Calculated properties

N (Immm), pressurized to 3 GPa | rev-vdW-DF2 | median energy of the optical transitions: 10.24 eV
RbTaF6 (R-3m) | DFT-PBEsol | median energy of the optical transitions: 12.34 eV
HgSnSeTe (P63mc) | TASK | median energy of the optical transitions: 3.787 eV
WSBr4 (P-1) | MS0 | median energy of the optical transitions: 3.956 eV
K2PdBr3Cl (Amm2) | DFT-r2SCAN | median energy of the optical transitions: 8.325 eV
ordered Mg0.25Cd0.75Se0.75Te0.25 (Pmm2), with the lattice vectors of MgPb3Se3Te | DFT-r2SCAN (remark: doubtful: a control may not isolate what it is meant to, or may not be quite as described) | median energy of the optical transitions: 3.641 eV
ordered Mg0.5Cd0.5Se0.25Te0.75 (Amm2) | r2SCAN+rVV10 | median energy of the optical transitions: 5.169 eV
ordered Zn0.5Cd0.5S0.5Se0.25Te0.25 (Fmm2) | DFT-PBEsol | median energy of the optical transitions: 4.911 eV | energy relative to the C2 order: 9.628 meV/atom
Sr2CuInO3S (P4/nmm) | DFT-PBEsol | median energy of the optical transitions: 6.024 eV | hole mass (harmonic mean over directions): 0.889 m_e
PbGe2Si5 (Pmm2), at 2 GPa | TASK | median energy of the optical transitions: 4.263 eV
NaYSSe (R3m), +1.5% shear, axes [0001] and [1-100] | HSE06+BSE | median energy of the optical transitions: 5.649 eV
Rb2NaCoH6 (P-3m1), +1.2% shear, axes [0001] and [1-100] | DFT-PBEsol | median energy of the optical transitions: 5.806 eV | energy relative to the unstrained cell: 0.037 meV/atom | shear stress: 0.056 GPa